Computed values

Within r2SCAN, Li1 Na1 Pd2 (Imm2, orthorhombic) is found to have a density of 6.51 g/cm³, an energy above competing phases of 58 meV/atom, a cohesive energy of 2.93 eV/atom and a states at Fermi level of 0.28 per eV per atom.
potassium difluoroiodate (Pca2_1, orthorhombic) was studied in r2SCAN+rVV10, where its density equals 3.88 g/cm³ and its cohesive energy equals 3.22 eV/atom.
Cu4 Na3 Se4 (P2/m, monoclinic) was studied in r2SCAN+rVV10, where its density equals 5.00 g/cm³, its energy above competing phases equals -28 meV/atom, its cohesive energy equals 3.47 eV/atom and its states at Fermi level equals 0.26 per eV per atom.
sodium digermanate (P4/nmm, tetragonal) was studied in r2SCAN, where its density equals 4.15 g/cm³, its energy above competing phases equals 42 meV/atom and its cohesive energy equals 4.56 eV/atom.
Within r2SCAN+rVV10, RbLaSe2 (R-3m) is found to have a density of 4.72 g/cm³, an energy above competing phases of -141 meV/atom and a cohesive energy of 4.70 eV/atom.
Cd1 Ga1 Li1 (Pnma, orthorhombic) was studied in PBEsol, where its density equals 6.10 g/cm³ and its states at Fermi level equals 0.19 per eV per atom.
Within r2SCAN, LiScRuGe (F-43m) is found to have a density of 6.30 g/cm³, an energy above competing phases of 181 meV/atom, a cohesive energy of 4.42 eV/atom and a states at Fermi level of 0.71 per eV per atom.
Within r2SCAN, ZrV2O6I2 (P-3m1) is found to have a density of 2.78 g/cm³, an energy above competing phases of 44 meV/atom and a cohesive energy of 5.55 eV/atom.